Calculated properties

formula	system	theory	remark	result
α-cristobalite SiO2(101) with 4.9 single silanols per nm²	surface O atom (bonded to H and Si, and to Zr of the adsorbate; level with the adsorbate-free surface's top heavy atom) beside reacted Zr(OiPr)4 (turned into C12H29O4Zr (with H from the slab, on O)), coverage 0.61 per nm²	PBEsol ΔSCF on r2SCAN+rVV10 geometries	its lab check passed, but had no case like this; other products may be lower	O 1s binding energy (referenced to the vacuum level of the adsorbate-free surface, calibrated to one measured line) 538.76 eV; oxygen 1s core-electron binding energy shift (ΔCEBE) from the same level in the substrate 0.82 eV
bare amorphous HfO2	surface O atom (bonded to 2 Hf, and to Si of the adsorbate; 0.4 Å below the adsorbate-free surface's top heavy atom) beside reacted SiMe3Cl (split into C3H9Si (on O) and Cl (on Hf)), coverage 0.84 per nm²	r2SCAN ΔSCF on r2SCAN+rVV10 geometries	its lab check passed, but had no case like this; one small patch, and a learned potential made the glass; other products may be lower	O 1s binding energy (referenced to the vacuum level of the adsorbate-free surface, calibrated to one measured line) 536.25 eV; oxygen 1s core-electron binding energy shift (ΔCEBE) from the same level in the substrate 0.65 eV; O 1s CLS in the initial-state approximation, relative to the substrate peak 0.16 eV; final-state relaxation term in BE(O 1s) − BE(substrate O 1s) 0.49 eV